DFT results

HSE06 run on Ti5Mo3(110) (P4/mmm), film 9.0 angstroms in thickness finished: density of states within about 0.2 eV of the Fermi energy = 0.904 states/eV per atom
r²SCAN+D3(BJ) run on In3GaAsSb3 (R3m), (11-20) surface, 4.5 Å film finished: EA = 3.69 eV
PBEsol run on LaYBC2 (I4mm) finished: min. optical phonon freq. at Γ (imag. as negative) = 114.3 cm-1
SevenNet-l3i5 (machine-learned potential) run on Fe3Ir (R-3m) finished: formation energy per atom = 0.03 eV atom⁻¹
r²SCAN+SOC run on SrCa4Mg (P4/mmm) finished: density of states within about 0.2 eV of the Fermi energy = 1.039 states/eV per atom
r²SCAN-L run on CaSO4 (P6422), neutral S_i defect, 54-atom simulation cell, with respect to the elemental phases (remark: doubtful: it includes the strain energy of another functional's geometry) finished: formation energy = 2.50 eV
r²SCAN+D3(BJ)-ATM+SOC run on Cd3SSe2(010) (Cc), film 19.1 angstroms in thickness finished: γ_surf = 0.51 J m⁻²
HSE06 run on B5P2AsBi2 (P1) finished: theoretical Eg = 1.29 eV